Calculated properties

- lithium manganese arsenide (LiMnAs) in P4/nmm, (100) face, d_slab = 7.6 Å: LDA (remark: not the ground state; doubtful: it includes the strain energy of another functional's geometry) surface energy 1.09 J/m²